Computed values

Al2B2P3Sb (space group R3m) / PET-OMAD-S (machine-learned potential) / compression modulus: 97 GPa
PdNi2Ga (space group #123), -1.6% (110) biaxial strain / DFT-PBEsol / lowest zone-center optical phonon frequency (negative if imaginary): 134.6 cm⁻¹
Na3LiB2F10 (space group #12) / DFT-PBEsol / average ε_∞: 1.761 / polarization-averaged long-wavelength refractive index: 1.327
Ca2CoO3 (space group #71) / DFT-PBEsol / compression modulus: 131 GPa
NbAuAl2 (space group P4/mmm), -2% biaxial strain in the (100) plane / r²SCAN+SOC / calculated band gap E_g: 0.00 eV
CaFI (space group P4/nmm) / hybrid DFT (HSE06) / calculated minimum vertical band gap: 5.602 eV
TiTaCo2Si2 (space group #38), -2.4% (010) biaxial strain / PET-OMat-S (machine-learned potential) / strain energy per atom: 3.780 meV/atom / average in-plane stress (tensile positive): -1.291 GPa
GaSeS (space group #53) / TASK / calculated minimum vertical band gap: 2.747 eV
AlAg (space group #59) / DFT (r2SCAN) / λ_ep: 0.260 / electronic mean free path ℓ at 300 K: 21.93 nm
TiNi3In2 (space group P4/mmm) / DFT-PBEsol / atomic volume: 14.3 Å³ per atom
CSi3 (space group #187) / DFT (LDA) / density of electronic states g(E) within roughly 0.2 eV on either side of the Fermi level: 0.183 states/eV per atom
TaVNi6 (space group #65) / PET-OMat-S (machine-learned potential) / isotropic aggregate V_S: 2.955 km s⁻¹ / Debye temperature from elastic constants: 432.8 K